formula, space group, case, theory, remark, result
Mg3Ca4, R-3, "neutral Ca self-interstitial, Ca-rich case, periodic cell with 28 atoms", HSE, doubtful: it includes the strain energy of another functional's geometry, energy of formation 1.40 eV
Zn3Hf5, P4/mmm, -, MACE-MPA-0 (machine-learned potential), -, polycrystalline shear modulus in the Voigt-Reuss-Hill approximation 44.03 GPa; E_VRH 116.9 GPa; elastic stiffness coefficient c11 165.9 GPa; elastic stiffness coefficient c12 71.25 GPa; elastic stiffness coefficient c13 105.3 GPa; elastic stiffness coefficient c33 120.2 GPa
LiLuS2, I41/amd, -, r²SCAN, -, harmonic average of the effective mass of holes over crystal directions 0.566 m₀; polycrystalline shear modulus in the Voigt-Reuss-Hill approximation 45.11 GPa; E_VRH 109.5 GPa; elastic stiffness coefficient c11 172.1 GPa; elastic stiffness coefficient c12 34.03 GPa; elastic stiffness coefficient c13 28.06 GPa
MgCd2Hg2Te5, R3m, "(11-20) surface, 6.9 Å film", HSE, -, surface energy 0.23 J/m2